HSE06 run on NiRhCo8 [P4/m] (remark: doubtful: the run may have ended in a false, metastable or unconverged electronic or spin state) finished: highest phonon frequency at q = 0 for the cell used in the calculation = 293.5 cm-1
PBEsol run on ZnS [P3m1], +1.8% shear strain between [0001] and [1-100] finished: static dielectric constant κ = 9; vs measured: unstrained ZnS (sphalerite, F-43m): static permittivity 8.37 (298 K, at 10 kHz)
PBEsol run on TaNbSi₃C₅ [P3m1], at 6 GPa finished: basal-plane ρe-ph at room temperature = 109.9 μΩ-cm, c-axis ρe-ph at room temperature = 415.4 μΩ-cm, e-ph coupling constant = 0.978, 300 K electron mean free path = 1.848 nm
PBEsol run on B₇NP₆ [R3] (remark: without LO-TO splitting) finished: ω_max(Γ) = 861 cm-1
PET-MAD-S 1.6 (machine-learned potential) run on LaAuCdSb₂ [P3m1] finished: enthalpy of formation = -0.7 eV per atom
HSEsol run on PbSb2O6 [C2/m] finished: incompressibility = 98 GPa
PBEsol run on Nowotny–Juza LiZnP, -1% biaxial strain in the (111) plane finished: energy relative to the unstrained structure = 2.078 meV atom⁻¹, ⟨σ∥⟩ (tension positive) = -1.794 GPa
rVV10 run on ordered Hf₀.₅Zr₀.₅S₁.₅Te₀.₅ [P3m1], +0.75% biaxial strain in the (0001) plane finished: wavenumber of the lowest-lying optical phonon at the Brillouin zone centre (negative if imaginary) = 25.01 cm-1
r2SCAN+SOC run on Zr3C [C2/m] finished: theoretical band gap Eg = 0.0 eV
vdW-DF-cx run on BaCd₂P₂ [P3̄m1] finished: cell volume per atom = 25 Å³ per atom
r2SCAN run on ordered VMo₀.₇₅W₀.₂₅ [Fmmm] finished: cell volume per atom = 14 Å³ per atom
HSE06 run on Al₂InP₃ [P6₃22] finished: N(E) within ~0.4 eV of EF = 0.242 states/eV per atom
PBEsol run on AgTlSe₂O₈ [C2/m] finished: cell volume per atom = 15 Å³ per atom
MACE-MPA-0+D3(BJ) (machine-learned potential) run on Al4GeO8 [C2/m] finished: cell volume per atom = 10 Å³ per atom
r2SCAN run on GaAl₅Sb₃As₃ [P3m1] (remark: without LO-TO splitting) finished: ω_max(Γ) = 371 cm-1
LAK run on YTl₂BiSe₂S₂ [P2/m] finished: cell volume per atom = 30 Å³ per atom